| formula | symmetry | case | functional | remark | result |
|---|---|---|---|---|---|
| monoclinic hafnium(IV) oxide | - | complex of interstitial oxygen and interstitial hydrogen, net spin 1 μB at charge +2 and 0 μB at charge +1, in a metastable form at charge +2 | DD-r²SCAN | the pair isn't bound at some charges; the carrier changes its orbital on the way; one charge is only metastable; the host also self-traps holes; such barriers missed their lab check, and real ones can be far lower | Marcus barrier for hole capture in charge state +1 0.07 eV |
| alpha-quartz silicon(IV) oxide | #154 | complex of interstitial sodium and a zirconium substitutional on silicon, charge 0, spin 1/2, about C1 symmetry | HSE06 | this charge is never the stable one | N↑ − N↓ summed over all Na atoms 0.00 electrons; N↑ − N↓ summed over all O atoms 0.28 electrons; N↑ − N↓ summed over all Si atoms 0.03 electrons; N↑ − N↓ summed over all Zr atoms 0.69 electrons |